HSE06 on r2SCAN geometries run on In-Ga-O in the amorphous phase (In:Ga at. ratio 1:1), O atom (bonded to 2 In and 1 Ga; 3.05 Å from the defect) at an O vacancy (charge +2; the missing O was bonded to 1 In and 3 Ga; nearest metals In at 2.0 Å, Ga at 2.3 Å, Ga at 2.5 Å, Ga at 2.6 Å and Ga at 2.9 Å) (remark: such values missed their lab check; a learned potential made the glass) finished: ¹⁷O quadrupole coupling C_Q (eQV_zz/h) = 6.34 MHz
HSE06 on r2SCAN geometries run on amorphous InGaZnO4 of low density (4.75 g/cm³), O atom (bonded to 1 In, 1 Ga and 1 Zn; 2.80 Å from the defect) at interstitial H (charge -1; as a hydroxyl; nearest metals Zn at 2.5 Å, Zn at 2.5 Å, Zn at 3.2 Å, Ga at 3.6 Å and In at 3.6 Å) (remark: such values missed their lab check; a learned potential made the glass; metals trap two of the electrons, and in HSE06 such forms are almost never as stable as charge +1) finished: ¹⁷O quadrupole coupling C_Q (eQV_zz/h) = 3.88 MHz
r2SCAN run on amorphous In-Ga-Zn oxide (In:Ga:Zn = 2:1:1), O atom (bonded to 1 In and 2 Ga; 3.60 Å from the defect) at interstitial H (charge +1; as a hydroxyl; nearest metals Ga at 2.5 Å, In at 2.7 Å, In at 3.0 Å, In at 3.3 Å and Zn at 3.5 Å) (remark: such values missed their lab check; a learned potential made the glass) finished: ¹⁷O quadrupole coupling C_Q (eQV_zz/h) = 5.07 MHz, ηQ = 0.43
r2SCAN run on a-In–Ga–Zn–O with cation ratio In:Ga:Zn = 1:1:4, O atom (bonded to 1 In and 2 Zn; to 1 In and 3 Zn without the defect; 3.76 Å from the defect) at interstitial H (charge +1; as a hydroxyl; nearest metals Zn at 2.5 Å, In at 2.6 Å, Ga at 2.7 Å, In at 2.8 Å and Zn at 2.9 Å) (remark: such values missed their lab check; a learned potential made the glass) finished: ¹⁷O quadrupole coupling C_Q (eQV_zz/h) = 5.45 MHz, ηQ = 0.23
HSE06 on r2SCAN geometries run on In-Zn-O in the amorphous phase (In:Zn at. ratio 1:1), O atom (bonded to 2 In and 1 Zn; 2.67 Å from the defect) at an O vacancy (charge +2; the missing O was bonded to 2 In and 1 Zn; nearest metals In at 2.0 Å, In at 2.1 Å, Zn at 2.8 Å, Zn at 3.3 Å and Zn at 3.5 Å) (remark: such values missed their lab check; a learned potential made the glass) finished: ¹⁷O quadrupole coupling C_Q (eQV_zz/h) = 5.19 MHz
LAK on r2SCAN geometries run on amorphous In2O3, O atom (bonded to 4 In at 2.10 to 2.29 Å), defect-free, quenched sample 1 (remark: such values missed their lab check; a learned potential made the glass) finished: ¹⁷O quadrupole coupling C_Q (eQV_zz/h) = 2.70 MHz
LAK on r2SCAN geometries run on a-In–Ga–Zn–O with cation ratio In:Ga:Zn = 2:2:1, O atom (bonded to 1 In and 2 Ga at 1.86 to 2.20 Å), quenched sample no. 3, free of defects (remark: such values missed their lab check; a learned potential made the glass) finished: ¹⁷O quadrupole coupling C_Q (eQV_zz/h) = 5.41 MHz
r2SCAN run on In-Zn-O in the amorphous phase (In:Zn at. ratio 1:2), O atom (bonded to 2 In and 2 Zn; 2.85 Å from the defect) (the higher in coupling of 2 such) at an O vacancy holding two H (charge 0; as two H on metals; the missing O was bonded to 4 In; nearest metals In at 2.3 Å, In at 2.6 Å, In at 2.6 Å, In at 2.8 Å and Zn at 3.0 Å) (remark: such values missed their lab check; a learned potential made the glass) finished: ¹⁷O quadrupole coupling C_Q (eQV_zz/h) = 2.95 MHz, ηQ = 0.01